Bi$_{4}$Y$_{3}$Ca (110) (P2/c, No. 13), slab thickness = 11.2 Å by HSEsol -> calculated band gap 0.00 eV
SrSbAsO$_{6}$ (P312, No. 149) by HSE -> lattice constant a 5.076 Å, lattice constant c 5.428 Å, density 5.215 g/cm³, mean distance to the nearest neighbour 1.933 Å, shortest distance between two atoms 1.840 Å
Ni$_{5}$Pd$_{2}$Fe (100) (I4/mmm, No. 139), slab thickness = 3.6 Å by GGA-PBEsol -> net magnetic moment 0.91 μB/atom
Mn2Ga2Sn, (0001) film, about 15 Å thick (on the ordered crystal's own axes), with Pb for the outermost Ga by GGA-PBEsol -> work function 4.12 eV